Calculated properties

the gas-phase protolysis RhCp(CO)2 + CH3CH2OH → Rh(CH3CH2O)(CO)2 + CpH by transition-state theory with Eckart tunneling on PW6B95-D3(BJ)//ωB97X-D3(BJ) (remark: the same calculation in ωB97M-V missed its lab check on rates) → log₁₀[k∞(100 °C)/(cm³ molec⁻¹ s⁻¹)] -31.1, log₁₀[k∞(200 °C)/(cm³ molec⁻¹ s⁻¹)] -27.6, log₁₀[k∞(300 °C)/(cm³ molec⁻¹ s⁻¹)] -25.5, log₁₀[k∞(400 °C)/(cm³ molec⁻¹ s⁻¹)] -23.9
uncovered (10-10) surface of hexagonal wurtzite-type ZnO, ordered monolayer of the sulfonic acid C10H5F17O3S (R-SO3H → RSO3* + H*, R = 1H,1H,2H,2H-perfluorodecyl, H* on a surface anion), surface density 2.39 molecules per nm², 2 in each cell by r2SCAN+rVV10 on rev-vdW-DF2 geometries (remark: this kind of calculation missed its lab check; such changes were mostly too negative) → ΔWF upon coating (vacuum-level offset, band bending not included) 0.67 eV
adsorbed Mn6 cluster on an α-cristobalite SiO2(101) slab with areal densities of 2.4 nm⁻² for OSi(CH3)3 and 2.4 nm⁻² for OH, most stable configuration found, no reaction with the surface by PBEsol (remark: the same calculation in r2SCAN+rVV10 missed its lab check; may include a change of the surface itself; an atom lies within the surface; rests on an intact structure that is metastable against reacting with the surface; its magnetic state differs between methods) → mean adsorption energy per atom relative to free atoms (positive = exothermic) 1.98 eV, ΔE of fission into supported clusters of size 4 and 2 4.53 eV, ΔE of fission into supported clusters of size 3 and 3 4.55 eV
Ge monolayer on Si(001)-(2×1), bare except at the reaction site, reaction Si2H5* → SiH(SiH3)* + H* (decomposition of an adsorbed fragment; the group's H moves to a surface Ge atom that is two bonds from its site, and its Si atom bonds to a surface Ge atom that is two bonds from its site) at the two atoms of one dimer (Ge-Si2H5 and Ge-H), in-plane supercell area 2.36 nm² by r2SCAN+rVV10 (remark: not checked against measurements; a state with two lone dangling bonds may have a lower, spin-polarized form; the reference surface relaxed to a lower form) → ΔE_rxn 0.09 eV